InAlAsSb in R3m, rhombohedral
functional: PBE+D3(BJ)
remark: without LO-TO splitting
highest zone-center phonon frequency: 353 cm⁻¹

lanthanum tantalate (LaTaO4) in P2/c, monoclinic
functional: GGA-PBEsol
mean distance from the La site to its 8 nearest neighbours: 2.491 Å

GaBSb2 in R3m, rhombohedral, cell parameters taken from InBSb2
functional: GGA-PBEsol
mean distance to the nearest neighbour: 2.457 Å
mean distance from the Ga site to its 4 nearest neighbours: 2.670 Å

HfSnO4 in P-4m2, tetragonal
functional: MACE-MPA-0 (machine-learned potential)
volume: 12 Å³ per atom

PdCuNiSn in Pmn2_1, orthorhombic
functional: MACE-MPA-0 (machine-learned potential)
volume: 15 Å³ per atom

Ga5AlSb6 in P3m1, trigonal
functional: r2SCAN meta-GGA
lattice constant a: 4.347 Å
lattice constant c: 21.23 Å
density: 5.286 g/cm³
mean distance to the nearest neighbour: 2.656 Å
shortest distance from Sb to its first shell of neighbours: 2.650 Å
longest distance from Sb to its first shell of neighbours: 2.674 Å

Hf3MoN4 in Imm2, orthorhombic, cell parameters taken from Hf3ZrN4
functional: r2SCAN meta-GGA
theoretical band gap: 0.0 eV

Sr2MnO4 in I4/mmm, tetragonal, [110] axis strained uniaxially by -2%
functional: GGA-PBEsol
largest spin moment on one atom: 2.508 μB
energy relative to the unstrained cell: 3.946 meV/atom
uniaxial stress, positive in tension: -4.943 GPa
measured: unstrained Sr2MnO4 (K2NiF4 type, I4/mmm): ordered moment = 2.42 μB (for Mn, along c, neutron diffraction)

hafnium titanate (HfTiO4) in I-4m2, tetragonal, +1.5% (110) biaxial strain
functional: DFT-LDA
lattice constant a: 3.849 Å
lattice constant c: 10.11 Å
density: 6.441 g/cm³
mean distance to the nearest neighbour: 1.971 Å
shortest distance from Ti to its first shell of neighbours: 1.963 Å
longest distance from Ti to its first shell of neighbours: 1.965 Å
measured: unstrained HfTiO4 (Pbcn): density = 7.21 g/cm³

Hf3ZrSe8, sheet, +0.75% biaxial strain in its plane
functional: r2SCAN meta-GGA
ionization potential: 6.0 eV

Si3CGe2 in Cm, monoclinic
functional: GGA-PBEsol
lattice constant a: 12.11 Å
lattice constant b: 3.595 Å
lattice constant c: 10.35 Å
density: 3.942 g/cm³
mean distance to the nearest neighbour: 2.100 Å
β of the conventional cell: 115.4 °

AlBN2 in Cm, monoclinic, +0.5% (001) biaxial strain
functional: r²SCAN+rVV10
remark: doubtful
hole mass (harmonic mean over directions): 0.953 m_e

SbVO3F in P2_1/c, monoclinic
functional: PBE+U
net magnetic moment: 0.2 μB per atom

K5ClBr4 in I4/mmm
functional: SevenNet-l3i5 (machine-learned potential)
formation energy: -1.9 eV per atom

Li5PS4Cl2 in Amm2, orthorhombic, -1% (001) biaxial strain
functional: GGA-PBE
theoretical band gap: 2.8 eV

Pb4SSeTe2 in Pm, monoclinic
functional: r²SCAN+rVV10
lattice constant a: 6.370 Å
lattice constant b: 4.425 Å
lattice constant c: 8.863 Å
density: 7.943 g/cm³
mean distance to the nearest neighbour: 2.993 Å
β of the conventional cell: 90.18 °

Zn2GaAl3O8 in Cm
functional: DFT-LDA
volume: 10 Å³ per atom

LaLuAl2O6 in I-42m, tetragonal, +1.5% (001) biaxial strain
functional: r2SCAN meta-GGA
theoretical band gap: 4.5 eV

Cu2CoPtAl4 in Cmmm, orthorhombic, +2% (100) biaxial strain
functional: GGA-PBEsol
lattice constant a: 5.735 Å
lattice constant b: 12.02 Å
lattice constant c: 3.024 Å
density: 7.793 g/cm³
mean distance to the nearest neighbour: 2.536 Å
shortest distance from Pt to its first shell of neighbours: 2.602 Å

Cr6RuPdN2 in P4/mmm, tetragonal
functional: GGA-PBE
density of states within about 0.2 eV of the Fermi level: 1.068 states/eV per atom
spin polarisation near the Fermi level: 19.15 %
largest spin moment on one atom: 2.311 μB

Hf2Ta3C5 in R-3m, rhombohedral, -1% (0001) biaxial strain
functional: GGA-PBEsol
density of states within about 0.2 eV of the Fermi level: 0.264 states/eV per atom
energy relative to the unstrained cell: 4.578 meV/atom
mean in-plane stress, positive in tension: -6.500 GPa

InGaN2 in P3m1, trigonal, at a pressure of 3 GPa
functional: GGA-PBEsol
lattice constant a: 3.332 Å
lattice constant c: 5.472 Å
density: 6.711 g/cm³
mean distance to the nearest neighbour: 1.981 Å
shortest distance from Ga to its first shell of neighbours: 1.912 Å
longest distance from Ga to its first shell of neighbours: 2.009 Å

SnSi3O8 in Immm, orthorhombic, -1.5% (010) biaxial strain
functional: GGA-PBE
energy relative to the unstrained cell: 8.162 meV/atom
mean in-plane stress, positive in tension: -9.751 GPa

tin selenide (SnSe), two-dimensional structure, in-plane εxx = εyy = -2%
functional: PET-OMat-S (machine-learned potential)
remark: without LO-TO splitting
highest zone-center phonon frequency: 190 cm⁻¹

Si7C6Ge in R3m, rhombohedral, at a pressure of 4 GPa
functional: r²SCAN+rVV10
change in volume: -3.827 %

HfZr2TiO8 in P2, +2.25% shear strain between [010] and [001]
functional: r2SCAN meta-GGA
theoretical smallest direct gap: 3.442 eV

ReAg2Cl6 in R-3, rhombohedral, -2.4% equibiaxial strain in (0001), other strain components zero
functional: rev-vdW-DF2
largest spin moment on one atom: 2.242 μB
energy relative to the unstrained cell: 6.832 meV/atom
mean in-plane stress, positive in tension: -1.832 GPa

Pd2Co3 in R-3m, -0.8% biaxial strain in the (001) plane
functional: GGA-PBEsol
volume: 12 Å³ per atom

Ga2Pb in Fd-3m, cubic
functional: DFT-LDA
volume: 21 Å³ per atom

zinc-blende SnGe
functional: GGA-PBE
formation energy: 0.0 eV per atom

Ta2ReMoP4 in Pmm2
functional: r²SCAN+rVV10
formation energy: -0.7 eV per atom

potassium chloride (KCl) in Fm-3m, cubic, at a pressure of 3 GPa
functional: r²SCAN+D3(BJ)
hole mass (harmonic mean over directions): 1.441 m_e